DFT results

At the r²SCAN level, tetragonal Ba2Au2Al6Ge3 (I4mm) shows a formation energy of -0.52 eV/atom.
At the r2SCAN+rVV10 level, orthorhombic CsCuZrSe3 (Cmcm) shows an energy above hull of 0.0 meV/atom, a cohesive energy of 4.52 eV/atom and a density of 5.51 g/cm³.